r²SCAN predicts that TaFe4Ni15 (space group P4/mmm) has a Ta-site V_zz of 1.06 ×10²¹ V/m², an electric field gradient asymmetry η at the tantalum nucleus of 0.00, a magnitude of the Ta quadrupole coupling constant of 81.0 MHz and a highest zero-field quadrupole resonance frequency of the Ta nuclei of 17.4 MHz. r²SCAN+rVV10 predicts that monoclinic GeSeTe (space group C2/m) (remark: elastically unstable) has a second-order elastic constant C44 of 1.9 GPa, a second-order elastic constant C55 of 9.6 GPa, a second-order elastic constant C66 of 1.5 GPa, a second-order elastic constant C15 of 1.9 GPa, a second-order elastic constant C25 of 7.1 GPa and a second-order elastic constant C35 of 0.3 GPa. HSE06 predicts that monoclinic CdNpO6Sr2 (space group P21/c) has a calculated electronic band gap of 3.80 eV. r²SCAN+rVV10 shifted to the HSE06 gap predicts that monoclinic UO2(O2)·4H2O (space group C2/c) has a direct absorption onset at α = 1 μm⁻¹ of 4.23 eV, a calculated blueshift of the absorption onset from the bandgap of 0.00 eV, a direct absorption onset at α = 10 μm⁻¹ of 4.23 eV, an α_dir(589 nm) of 0.00 per μm and an ideal PCE at 0.5 μm absorber thickness (direct transitions only) of 0.0 %.